Simulation summary

Task: estimate the HSE06 result for Cs2HfF4Br2 [C2/m] (+3% biaxial strain in the (001) plane, other dimensions held).
Answer: theoretical energy band gap 6.17 eV

Q: What does r2SCAN give for Ti4MoRh3 [P4/mmm]?
A: The heat of formation is -0.69 eV per atom.